DFT results

rhombohedral Ca$_{4}$RhAg$_{3}$ (10$\bar{1}$0) in R$\bar{3}$m, 4.4 Å thick layer by LDA (remark: doubtful) → density of states N(E) averaged over approximately E$_{F}$ ± 0.2 eV 0.536 states/eV per atom
Ti5V8 in R-3m, neutral V vacancy (12-fold site), 52-atom cell by r²SCAN → density of states N(E) averaged over approximately E$_{F}$ ± 0.4 eV 1.387 states/eV per atom
orthorhombic CdHg$_{2}$Te$_{3}$ (1 1 0) in F222, 4.5 Å thick layer by PBEsol (remark: doubtful) → density of states N(E) averaged over approximately E$_{F}$ ± 0.2 eV 0.351 states/eV per atom
orthorhombic RuRh$_{3}$Co$_{5}$ in Fmm2 by PBEsol → net spin moment 0.77 μB per atom
orthorhombic Zn$_{2}$CuAg$_{12}$ in Immm by MACE-MPA-0 (machine-learned potential) → bulk modulus K 82 GPa
Nb2Fe3Co in P63/mmc, Zn substituting for Fe, 1 in 18 by r2SCAN+rVV10 → density of states N(E) averaged over approximately E$_{F}$ ± 0.4 eV 0.999 states/eV per atom, degree of spin polarisation around E$_{F}$ 12.00 %, total magnetic moment per cell 50.3 μ_B, highest spin moment of any atom 2.654 μ_B
cubic BaSrUCoO$_{6}$ in F$\bar{4}$3m by PBEsol (remark: doubtful) → density of states N(E) averaged over approximately E$_{F}$ ± 0.4 eV 0.532 states/eV per atom, degree of spin polarisation around E$_{F}$ -53.21 %, highest spin moment of any atom 2.386 μ_B
hexagonal BaZnGa in P$\bar{6}$m2 by WC → density of states N(E) averaged over approximately E$_{F}$ ± 0.4 eV 0.781 states/eV per atom
In$_{3}$Te$_{2}$, thin film exposing the (11$\bar{2}$0) face, thickness ≈ 9 Å by PBEsol → unit cell dimension a 7.479 Å, lattice parameter b 9.521 Å, mean nearest-neighbor separation 2.970 Å, distance between the outermost atomic planes 6.911 Å
Ti5W3C4 in R3m by r2SCAN+D3(BJ)-ATM → density of states N(E) averaged over approximately E$_{F}$ ± 0.4 eV 0.643 states/eV per atom
tetragonal Cd$_{3}$Se$_{2}$Te in I$\bar{4}$m2, neutral native selenium interstitial, 30-atom host supercell by HSE06 → computed largest spacing between adjacent energy levels near the Fermi level 1.404 eV, computed highest occupied to lowest unoccupied eigenvalue gap 1.404 eV
tetragonal TiZnBi (0 0 1) in I4/mmm, 13.7 Å thick layer by HSE06 → density of states N(E) averaged over approximately E$_{F}$ ± 0.2 eV 0.444 states/eV per atom